Simulation summary

| compound | space group | method | hole mass (along b) [m_e] | hole mass (along c) [m_e] |
|---|---|---|---|---|
| K₄Nb₂S₁₁ | Pca2₁, orthorhombic | r²SCAN+rVV10 | 3.0 | 18 |